First-principles data

formula; symmetry; theory; height above the crystal of the lowest other structure that a search finds [meV per atom]
LaAu₃In₄; P4/mmm, #123; a search for other structures (r²SCAN, from learned potentials' guesses); 16